A (0 0 1)-oriented surface of AgSeY₂ (Cmcm, No. 63) (4.1 Å thick layer) was studied in DFT (r2SCAN), where its work function equals 3.20 eV. Within DFT (PBEsol), a (1 1 0)-oriented surface of D03 Mg₃Pr (5.2 Å thick layer) is found to have a work function of 3.40 eV. A (001) film of MoRu6 (about 12 Å thick ({210} on the underlying cubic axes), with Fe for the outermost Ru) was studied in DFT-LDA, where its work function equals 4.56 eV. The (11-20) surface of BaPtZn (P63/mmc) (4.4 Å film) was studied in DFT (r2SCAN) (remark: doubtful), where its work function equals 2.49 eV. A (0 0 1)-oriented surface of Co₆Cu (C2/m, No. 12) (7.3 Å thick layer) was studied in DFT (r2SCAN), where its work function equals 4.50 eV. Within HISS, a (1 0 1)-oriented surface of AgTi₂ (I4/mmm, No. 139) (14.1 Å thick layer) is found to have a work function of 3.20 eV. Within EV93, the (11-20) surface of V2IrC (R3m) (8.5 Å film) is found to have a work function of 3.63 eV. A (1 0 0)-oriented surface of CGeSi (I4̄m2, No. 119) (5.0 Å thick layer) was studied in DFT (PBEsol), where its work function equals 4.96 eV. Within DFT (PBEsol), a (1 0 0)-oriented surface of B₂Ta₂W (P4/mbm, No. 127) (9.1 Å thick layer) is found to have a work function of 4.32 eV. A sheet of WMoS2Te2 (Pm) (2 layers) was studied in r2SCAN+D3(BJ) (remark: doubtful), where its work function equals 5.91 eV. Within DFT (PBEsol), a (1 1 0)-oriented surface of AlLa₂Mg (P4/mmm, No. 123) (8.0 Å thick layer) (remark: doubtful: the cells may differ in a second way, such as a distortion that only some of them made, so their differences needn't come from the stated change) is found to have a work function of 3.31 eV. A (0 0 1)-oriented surface of CrNi₂ (I4/mmm, No. 139) (16.0 Å thick layer) was studied in DFT-LDA, where its work function equals 4.34 eV. Within DFT-LDA, a (112̄0)-oriented surface of LuPPt (P6̄m2, No. 187) (10.1 Å thick layer) is found to have a work function of 4.51 eV. A (0 1 0)-oriented surface of Fe₂NiPdPt₂ (Cm, No. 8) (5.7 Å thick layer) was studied in hybrid DFT (HSE06), where its work function equals 4.68 eV. The (11-20) surface of InAuCuBi (P3m1) (6.5 Å film) was studied in hybrid DFT (HSE06), where its work function equals 4.46 eV. Within DFT (PBEsol), a (1 1 0)-oriented surface of GePd₂Si (P4mm, No. 99) (19.3 Å thick layer) is found to have a work function of 4.72 eV. A (1 0 0)-oriented surface of CoGeV (Pnma, No. 62) (14.9 Å thick layer) was studied in HSE12s, where its work function equals 4.02 eV. Within hybrid DFT (HSE06), a (0001)-oriented surface of Fe₃Pt (R3̄m, No. 166) (4.3 Å thick layer) is found to have a work function of 4.08 eV. Within vdW-DF2, a (0 0 1)-oriented surface of CaIn₂Pd (Cmcm, No. 63) (3.9 Å thick layer) is found to have a work function of 3.66 eV. Within DFT (r2SCAN), a (112̄0)-oriented surface of InSc₂Se (P6₃/mmc, No. 194) (7.3 Å thick layer) is found to have a work function of 3.09 eV. A (0 1 0)-oriented surface of AsCoNi (Pnma, No. 62) (7.0 Å thick layer) was studied in r2SCAN+rVV10, where its work function equals 4.70 eV. A (0 1 0)-oriented surface of MgRhSi₂ (Cmcm, No. 63) (17.9 Å thick layer) was studied in DFT-LDA, where its work function equals 3.79 eV. A (112̄0)-oriented surface of La₃P₂S (P3̄m1, No. 164) (4.2 Å thick layer) was studied in DFT (PBEsol), where its work function equals 2.44 eV. A (1 0 1)-oriented surface of BRh₃Sn (P4/mbm, No. 127) (10.2 Å thick layer) was studied in DFT (r2SCAN), where its work function equals 4.38 eV.